r²SCAN+rVV10 gives AgGeLi3 in P-6m2 an E_form of -0.26 eV per atom.